Computed values

| compound | symmetry | case | functional | result |
|---|---|---|---|---|
| CeCuNpS4 | P21/m | - | r2SCAN | formation energy per atom -1.7 eV atom⁻¹ |
| Zr2O | P312, no. 149 | - | r2SCAN | PDOS(E_F) of zirconium 4d orbitals per eV per atom of Zr 0.51; PDOS(E_F) of oxygen 2p orbitals per eV per atom of O 0.045 |
| SrCaF4 | R-3m | - | r2SCAN shifted to the HSE06 gap | RI (long-wavelength limit) 1.46; electronic contribution to the dielectric constant 2.14; optical constant n at 589 nm 1.47; long-wavelength birefringence 0.001; refractive-index anisotropy at 589 nm 0.001; Abbe value 110 |
| Ba2ThS4 | Pbam, no. 55 | - | r2SCAN+rVV10 | main component V_zz of the EFG tensor at Ba -7.27 ×10²¹ V/m²; EFG asymmetry parameter η at the Ba site 0.70; magnitude of C_Q(Ba) 41.5 MHz; highest nuclear quadrupole resonance frequency of barium 22.4 MHz; main component V_zz of the EFG tensor at Th 27.1 ×10²¹ V/m²; EFG asymmetry parameter η at the Th site 0.66 |
| C20H13N3OS | P-1 | - | r2SCAN+rVV10 | magnitude of C_Q(S) 33.0 MHz; highest nuclear quadrupole resonance frequency of sulfur 16.5 MHz |
| La3Rh4Sn13 | Pm-3n, no. 223 | - | r2SCAN | plasma frequency 1.94 eV; rms electron group velocity at E_F 3.60 ×10⁵ m/s; resistivity–mean free path product (ρλ) 48.8 ×10⁻¹⁶ Ω m² |
| Zr4Ru3Rh | Pmmm, no. 47 | - | r2SCAN | main component V_zz of the EFG tensor at Rh 1.68 ×10²¹ V/m²; EFG asymmetry parameter η at the Rh site 0.44 |
| Ce2IrIn8 | P4/mmm, no. 123 | - | r2SCAN | DOS at E_F with SOC 0.48 per eV per atom |
| KScO2 | R-3m, no. 166 | - | r2SCAN | average Bader volume per K atom 16.8 Å^3; average Bader volume per Sc atom 8.6 Å^3; average Bader volume per O atom 14.6 Å^3 |
| Bi2GeSe4 | R3m, no. 160 | - | r2SCAN+rVV10 shifted to the HSE06 gap | calculated energy difference ΔE (absorption onset minus band gap) 0.01 eV; direct absorption edge (α = 10 μm⁻¹) 1.11 eV; linear absorption coefficient (direct transitions, 589 nm) 35 per μm; maximum theoretical PV efficiency for a 0.5-micrometer-thick absorber (direct absorption only) 12.5 % |
| YPdSb2 | P4/nmm, no. 129 | - | r2SCAN | average QTAIM charge of Y 1.70 e; average QTAIM charge of Pd -0.65 e; average QTAIM charge of Sb -0.53 e |
| Au8In2Al | Immm | - | r2SCAN | average Bader volume per Au atom 20.9 Å^3; average Bader volume per In atom 15.7 Å^3; average Bader volume per Al atom 5.7 Å^3 |
| MnNi4Au | F-43m, no. 216 | 197Au Mössbauer spectrum | r2SCAN | nuclear quadrupole splitting of Au 0.00 mm/s |
| Au3VSe4 | P-43m, no. 215 | - | r2SCAN+rVV10 | B_0 36 GPa |
| potassium hexafluorotitanate | P63mc, no. 186 | - | r2SCAN | energy separation between the two lowest conduction bands 0.00 eV; effective mass (holes) 13 m_e; effective hole mass for density of states calculations 20 m_e; N_v at 300 K 2.3e+21 cm⁻³; splitting of the top two valence bands 0.00 eV |
| NbMnAs | P-62m | - | r2SCAN | net magnetization 0.3 μB/atom |